Computed values

## vanadium silicide (V$_2$Si) (space group Pnma, #62), (100)-oriented surface, outermost layer Si, subsurface V
DFT (r2SCAN) results
E$_{surf}$: 2.78 J m-2

## Zr2Cu (space group I4/mmm), (001) surface, ending in half a plane of Cu over Zr
DFT (r2SCAN) results
E$_{surf}$: 1.77 J m-2

## bismuth indium sulfide (BiInS) (space group C2/m, #12), (100)-oriented surface, outermost layer S, subsurface Bi
r2SCAN+rVV10 results
E$_{surf}$: 0.18 J m-2

## Ba3W2O9 (space group R-3c), (01-12) surface, ending in O over BaO
DFT (r2SCAN) results
E$_{surf}$: 0.45 J m-2

## osmium bromide (OsBr$_4$) (space group Pbca, #61), (010)-oriented surface, outermost layer Br, subsurface Br and Os
r2SCAN+rVV10 results
E$_{surf}$: 0.16 J m-2

## Ba$_2$Ta$_6$O$_{21}$Te$_2$ (20-1) surface (space group C2/m, #12), outermost layer half a layer of O, subsurface 3 O
DFT (r2SCAN) results
E$_{surf}$: 0.86 J m-2

## Fe-Co-Al compound Fe$_5$CoAl$_6$ (space group P2/m, #10), (011)-oriented surface, outermost layer half a layer of Co, subsurface Al
DFT (r2SCAN) results
E$_{surf}$: 2.27 J m-2

## Mg5NiO6 (space group C2/m), (111) surface, ending in Mg2O2 over MgNiO2
r2SCAN+U results
E$_{surf}$: 1.80 J m-2

## PdGeSe$_4$ (001) surface (space group P2/m, #10), outermost layer 2 Se, subsurface PdGe
r2SCAN+rVV10 results
E$_{surf}$: 0.17 J m-2

## strontium nitride (SrN$_2$) (space group I4/mmm, #139), (101)-oriented surface, outermost layer half a layer of Sr, subsurface N
DFT (r2SCAN) results
E$_{surf}$: 1.08 J m-2

## zirconium iron germanide (ZrFe$_6$Ge$_4$) (space group R-3m, #166), (01-12)-oriented surface, outermost layer Ge, subsurface 2 Fe
DFT (r2SCAN) results
E$_{surf}$: 1.40 J m-2

## La-Ir-In compound LaIrIn$_2$ (space group Cmcm, #63), (010)-oriented surface, outermost layer La, subsurface 2 In
DFT (r2SCAN) results
E$_{surf}$: 0.90 J m-2

## C$_5$H$_8$O$_5$Zn (100) surface (space group P2$_1$/c, #14), outermost layer H, subsurface H
r2SCAN+rVV10 results
E$_{surf}$: 0.11 J m-2

## P$_2$S$_7$ (010) surface (space group P2$_1$/c, #14), outermost layer S, subsurface S, S, S and S
r2SCAN+rVV10 results
E$_{surf}$: 0.12 J m-2

## hexagonal MoTe$_2$ (0001) surface, outermost layer Te, subsurface Mo
r2SCAN+rVV10 results
E$_{surf}$: 0.19 J m-2

## MgCaOS (120) surface (space group Pca2$_1$, #29), outermost layer CaS, subsurface MgO
DFT (r2SCAN) results
E$_{surf}$: 0.85 J m-2